Formula & Space group & System & Theory & Remark & Result \\
\hline
Y-Ru-Ni compound Y$_5$Ru$_4$Ni & P4/mmm & (101)-oriented surface, thickness t = 9.9 Å & MACE-MPA-0 (machine-learned potential) & - & γ$_{surf}$ 1.60 J/m2 \\
Mn-Co compound Mn$_3$Co$_2$ & - & (001) slab, approximately 9 Å in thickness, {11-21}-oriented in the parent hexagonal frame, iridium in place of the outermost cobalt & PBEsol & doubtful & work function Φ 4.85 eV \\
MgCd3S3Se & P1 & Bi substituting for Cd (next to 3 S and 1 Se), 1 in 12 & r2SCAN+rVV10 & - & total magnetic moment per cell 1 μ_B; maximum site-projected spin moment 0.299 μ_B \\
PtSi & I4/mcm & (110) surface, 11.6 Å film & AM05 & - & near-Fermi-level density of states (DOS, window half-width ≈ 0.2 eV) 0.240 states/eV per atom \\
Na5HCl2F2 & C2/m & - & r2SCAN & - & formation enthalpy -2.02 eV/atom \\
Ag$_2$CdSiTe$_4$ & I$\bar{4}$2m & - & PBEsol & without LO-TO splitting & highest optical phonon frequency at Γ 344 1/cm \\
barium tin copper selenide (BaSnCuSe$_3$) & - & (001) slab, slab thickness of about 9 Å, indexed in the ordered cell, Se atoms nearest the surface replaced with Te & PBEsol & - & work function Φ 4.89 eV \\
Na$_2$H$_6$PtO$_6$ & P$\bar{3}$ & - & HISS & - & calculated widest band gap in the vicinity of the Fermi level 5.481 eV; calculated occupied-unoccupied gap 5.481 eV \\
monoclinic InVO$_4$ & C2/m & - & HSE06 & - & calculated widest band gap in the vicinity of the Fermi level 4.676 eV; calculated occupied-unoccupied gap 4.676 eV \\
RbHS(010) surface & P2$_1$/m & thickness t = 15.1 Å & PBEsol+D3(BJ) & doubtful: it includes the strain energy of another functional's geometry & γ$_{surf}$ 0.33 J/m2 \\
ZrTiSe4 & P2/m & - & r2SCAN+rVV10 & - & a-axis length 6.112 Å; b-axis lattice constant 3.674 Å; cell parameter along the c axis 6.369 Å \\
1T'-TaTe$_2$ & - & La$_{\mathrm{Ta}}$ defect (site 2 of 2), 16.7% La-doped & MS-B86bl & - & near-Fermi-level density of states (DOS, window half-width ≈ 0.4 eV) 0.569 states/eV per atom \\
Cd$_7$S$_3$Se$_2$Te$_2$ & Imm2 & Sb$_{\mathrm{Te}}$ defect, 1 in every 4 substituted & mTASK & doubtful & total magnetic moment per cell 0.153 μ_B; maximum site-projected spin moment 0.037 μ_B \\
Cr-Co compound CrCo$_3$ & P4/mmm & Ir$_{\mathrm{Co}}$ defect (next to 8 Co and 4 Cr), 1 in every 24 substituted & PBEsol & doubtful & total magnetic moment per cell 22.56 μ_B \\
Mg-Sc-Ir compound MgSc$_3$Ir$_2$ & P4/mmm & - & r2SCAN & - & near-Fermi-level density of states (DOS, window half-width ≈ 0.4 eV) 0.468 states/eV per atom \\
tantalum nickel germanide (TaNiGe) & Pnma & (100)-oriented surface, thickness t = 9.3 Å & r2SCAN+rVV10 & - & calculated VBM–CBM gap 0.00 eV \\
Mg$_2$Cd$_3$Se$_2$Te$_3$(010) surface & Imm2 & thickness t = 4.5 Å & LDA & - & ionization potential (IP) 5.76 eV \\
Ti-Nb-Al compound Ti$_3$NbAl$_{12}$ & Im$\bar{3}$m & - & LDA & - & near-Fermi-level density of states (DOS, window half-width ≈ 0.4 eV) 0.589 states/eV per atom \\
Pd$_6$Sb$_2$P(10$\bar{1}$0) surface & P$\bar{6}$2m & thickness t = 18.0 Å & r2SCAN & - & near-Fermi-level density of states (DOS, window half-width ≈ 0.2 eV) 0.438 states/eV per atom \\
calcium yttrium hafnium arsenide (CaY$_2$HfAs$_4$) & P2/m & vanadium substitutional on Hf, 1 in every 4 substituted & vdW-DF2 & - & near-Fermi-level density of states (DOS, window half-width ≈ 0.4 eV) 0.241 states/eV per atom; DOS spin polarization near E$_F$ 32.16 %; total magnetic moment per cell 1.507 μ_B; maximum site-projected spin moment 1.652 μ_B \\
Re$_2$SSe$_2$Te & P$\bar{1}$ & - & rev-vdW-DF2 & doubtful: it includes the strain energy of another functional's geometry & formation enthalpy -0.33 eV/atom \\
Sr-Mg-Au compound SrMgAu & Pnma & (010)-oriented surface, thickness t = 8.9 Å & r2SCAN & - & work function Φ 3.00 eV \\
CdZn4O5 & I-4 & N substituting for O (next to 1 Cd and 3 Zn), 1 in 15 & r2SCAN & - & total magnetic moment per cell 1 μ_B; maximum site-projected spin moment 0.538 μ_B \\
Li$_4$SSe & P4/mmm & P$_{\mathrm{S}}$ defect, 1 in every 4 substituted & PBEsol & - & total magnetic moment per cell 1 μ_B; maximum site-projected spin moment 0.363 μ_B \\